cubic BaAg2 (Fd-3m)
functional: DFT (PBE)
net magnetization: 0.0 μB/atom

trigonal Na2MnTeO6 (P-31c)
functional: DFT (PBE)
net magnetization: 0.0 μB/atom

tetragonal RbMnCrTe2 (I-4m2)
functional: r2SCAN+rVV10
net magnetization: 0.0 μB/atom

rhombohedral lead metagermanate (R-3)
functional: DFT (r2SCAN)
net magnetization: 0.0 μB/atom

tetragonal lead(II) selenide (P4/m)
functional: r2SCAN+rVV10
net magnetization: 0.0 μB/atom

NbNiAs2 (Pnma)
functional: DFT (r2SCAN)
net magnetization: 0.0 μB/atom

orthorhombic La3Pt4Ge4 (Immm)
functional: DFT (r2SCAN)
net magnetization: 0.0 μB/atom

Rb2AcSe2 (R-3m)
functional: r2SCAN+rVV10
net magnetization: 0.0 μB/atom